1. monoclinic ordered MgGe₀.₅Si₀.₅N₂ (Pc), +2.25% uniaxial strain along [100], other dimensions held: PBE0 calculated smallest direct gap 5.848 eV
2. L10 FePd: PET-OMat-S (machine-learned potential) energy of formation -0.1 eV per atom